1. VAgSb in P4/nmm, No. 129: r²SCAN (ρλ)_max (worst transport axis) 230 ×10⁻¹⁶ Ω m²
2. Nb2Co3Si Laves phase: r²SCAN formation enthalpy -0.35 eV/atom
3. YFe3Ga2 in P6/mmm, No. 191: r²SCAN volume-normalized absorption cross section of a small nanosphere in water (400–700 nm) 18 μm²/μm³, volume-normalized absorption cross section of a small nanosphere in water (700–1350 nm) 5.1 μm²/μm³
4. Y2AsSe in I4_1/amd, No. 141: r²SCAN electric field gradient Vzz at Y -3.96 ×10²¹ V/m², asymmetry parameter of the electric field gradient at Y 0.86, electric field gradient Vzz at As -2.38 ×10²¹ V/m², asymmetry parameter of the electric field gradient at As 0.00, size of the As NMR quadrupolar coupling CQ 17.9 MHz, highest nuclear quadrupole resonance frequency of arsenic 8.94 MHz